Task: estimate the harmonic transition-state theory on RPBE//rev-vdW-DF2 result for the reaction BH3* → BH2* + H* on Rh(111) precovered with 4.0 Cl per nm² (1.01 nm² cell).
Answer: log10 k$_f$(200 °C) in s⁻¹ 12.7, log10 k$_f$(300 °C) in s⁻¹ 12.9, log10 k$_f$(400 °C) in s⁻¹ 13.0 and log10(k$_{rev}$/s⁻¹) at 300 °C, per site at unit coverages 12.2

Task: estimate the rev-vdW-DF2 result for CH$_3$* on Co/Si-terminated CoSi$_2$(110) (lateral cell area: 1.21 nm²).
Answer: Φ at 0.8 adsorbates per nm² 4.93 eV, average Bader charge per adsorbate at a coverage of 0.8 nm⁻² -0.62 e, Φ at 3.3 adsorbates per nm² 4.17 eV, average Bader charge per adsorbate at a coverage of 3.3 nm⁻² -0.64 e, Φ at 4.9 adsorbates per nm² 3.82 eV and average Bader charge per adsorbate at a coverage of 4.9 nm⁻² -0.65 e

Q: What does r²SCAN+rVV10 give for the reaction Si-O + NH3 → Si-NH2 + H-O of one molecule with one Si-O bond in amorphous SiOCN network in which 11% of the atoms are hydrogen (simulation cell Si$_{40}$O$_{40}$N$_{18}$C$_{10}$H$_{14}$) (single representative site, bond length 1.63 Å, bond angle 114° at the leaving O, nearest neighbors 1 O, 2 N and 1 C for the attacked Si and 2 Si for the leaving O) (remark: this method missed its lab check on reaction energies; the glass is a bond-switching model)?
A: The Δ$_r$G at 25 °C and gas partial pressures of 1 bar each is 2.28 eV, the Δ$_r$G at 400 °C and gas partial pressures of 1 bar each is 2.90 eV and the Δ$_r$G at 900 °C and gas partial pressures of 1 bar each is 3.69 eV.

Task: estimate the CCSD(T)//ωB97X-D3(BJ) result for the dissociation of CH$_3$CHF$_2$ into CH$_3$CF$_2$ and H in the gas phase (parent molecule: 1,1-difluoroethane) (remark: not checked against measurements).
Answer: bond dissociation energy at 0 K 4.29 eV

Q: What does r²SCAN give for a Re substitutional in carbon in Fd$\bar{3}$m (most stable configuration of each charge state)?
A: The defect relaxation volume in charge state +1 at E$_F$ = E$_{VBM}$ is 14.8 Å3, the relaxation volume in charge state +1 with the Fermi level at the conduction band minimum is 15.6 Å3, the dE_f/dε_∥ ((001) biaxial strain, tension positive, charge state +1, E$_F$ = E$_{VBM}$) is -743 meV/% and the first derivative of the defect formation energy with respect to tensile strain, [110] uniaxial stress, q = +1, Fermi level pinned at the top of the valence band is -366 meV/%.

Task: estimate the ωB97M-V//ωB97X-D3(BJ) result for the gas-phase dissociative ionization e⁻ + CuCl(py) → Cu(py)⁺ + Cl + 2 e⁻ (py: pyridine) (remark: not checked against measurements).
Answer: minimum energy thermochemically required for the reaction at 0 K 10.38 eV

Task: estimate the PBEsol ΔSCF on r²SCAN+rVV10 geometries result for a surface Zn atom (bonded to 3 O, and to Cl of the adsorbate; 1.7 Å below the adsorbate-free surface's top heavy atom) beside intact adsorbed GaCl3 on clean amorphous InGaZnO$_4$ surface (surface coverage 0.86 nm⁻²) (remark: its lab check passed, but had no case like this; one small patch, and a learned potential made the glass; partly dissociated, with a bond stretched by over 18%; its calibration, in a metal, may not carry over).
Answer: Zn 2p3/2 core ionization energy (relative to the vacuum level of the surface with no adsorbate, calibrated using one experimental peak) 1027.41 eV

Q: What does r²SCAN+rVV10 give for the reaction P(SiH3)3(g) → P(SiH3)2* + SiH3* (dissociative adsorption) at two bonded surface atoms (bare Ge and bare Ge) on H-covered Ge(110) surface, apart from the reacting sites (lateral cell area of 1.36 nm²)?
A: The zero-point energy correction to the activation energy from the adsorbed state is -0.02 eV, the zero-point correction to E$_{TS}$, with the separated reactants as the zero of energy is 0.00 eV, the change in zero-point energy on adsorption, before reaction is 0.01 eV and the zero-point vibrational energy (ZPVE) correction to the reaction energy of the product relative to the separated reactants is 0.01 eV.